Computed values

Lu4C2PI (space group P-6m2, hexagonal) by r2SCAN+rVV10 => crystal density 9.40 g/cm³, E_hull (compound itself excluded from the hull) 26 meV/atom, cohesive energy Ec 5.89 eV atom⁻¹, DOS at the Fermi level 0.08 per eV per atom
CsAlSi (space group P4/nmm) by PBE => crystal density 2.79 g/cm³, E_hull (compound itself excluded from the hull) -10 meV/atom, cohesive energy Ec 2.97 eV atom⁻¹, DOS at the Fermi level 0.19 per eV per atom
LaTh2 (space group P6/mmm, hexagonal) by PBE => crystal density 9.64 g/cm³, E_hull (compound itself excluded from the hull) 170 meV/atom, cohesive energy Ec 5.43 eV atom⁻¹, DOS at the Fermi level 2.31 per eV per atom
Ba5Al4Si4H6 (space group R-3m) by r2SCAN+rVV10 => crystal density 3.80 g/cm³, E_hull (compound itself excluded from the hull) 22 meV/atom, cohesive energy Ec 3.68 eV atom⁻¹
KAgO (space group I4/mmm) by r2SCAN => crystal density 4.11 g/cm³, E_hull (compound itself excluded from the hull) -58 meV/atom, cohesive energy Ec 3.07 eV atom⁻¹ [experiment: KAgO (tetragonal, I-4): density = 4.01 g/cm³ (directly measured density)]
barium tetrahydroaluminate (BaAl2H8) (space group R-3m, rhombohedral) by r2SCAN => crystal density 2.28 g/cm³, E_hull (compound itself excluded from the hull) 39 meV/atom, cohesive energy Ec 2.80 eV atom⁻¹
FeBe3 (space group Pm-3m, cubic), no spin by PBE => crystal density 4.12 g/cm³, cohesive energy Ec 4.18 eV atom⁻¹, DOS at the Fermi level 0.82 per eV per atom
LiInTe2O8 (space group C2/c, monoclinic) by r2SCAN => crystal density 6.03 g/cm³, E_hull (compound itself excluded from the hull) 1 meV/atom, cohesive energy Ec 4.00 eV atom⁻¹